We ran r²SCAN ΔSCF on r²SCAN+rVV10 geometries on a surface Hf atom (bonded to 6 O, and to F of the adsorbate; 0.8 Å below the adsorbate-free surface's top heavy atom) beside the adsorbed product of the step MoF6 → MoF5* + F* on bare monoclinic-phase HfO2 (-111) substrate (coverage = 0.76/nm2) (remark: its lab check passed, but had no case like this; its calibration, in a metal, may not carry over; the product may have lower forms; less sure for a transition metal in a compound) and found that its BE(Hf 4f7/2) relative to E_vac of the surface prior to adsorption (single-line experimental calibration) is 21.70 eV.
When a Hf atom (bonded to 4 F, and to O of the surface) of intact adsorbed HfF4 on α-cristobalite SiO2(101) with 2.4 OSiMe3 and 2.4 OH per nm² (coverage 0.61 per nm²) is calculated with PBEsol ΔSCF on r²SCAN+rVV10 geometries (remark: its lab check passed, but had no case like this; one of several forms of this termination; its calibration, in a metal, may not carry over; less sure for a transition metal in a compound), the BE(Hf 4f7/2) relative to E_vac of the surface prior to adsorption (single-line experimental calibration) is 22.60 eV.
We ran r²SCAN ΔSCF on r²SCAN+rVV10 geometries on a Hf atom (bonded to 4 I, and to N of the surface) of intact adsorbed HfI4 on bare TiN(100) (coverage 0.86 per nm²) (remark: its lab check passed, but had no case like this; its calibration, in a metal, may not carry over; less sure for a transition metal in a compound) and found that its binding energy Eb of the hafnium 4f7/2 level with respect to the Fermi energy after calibration to one experimental line is 15.72 eV.